B3P2N (Cmc21) / HSE06@PBE / computed band gap: 2.57 eV
La$_2$TeI$_2$ (R$\bar{3}$m, rhombohedral), atomically thin sheet, 1 layer / PBE+D3(BJ) / mean distance to the nearest neighbour: 3.196 Å / height between the outermost atoms: 7.693 Å / lattice constant a: 4.450 Å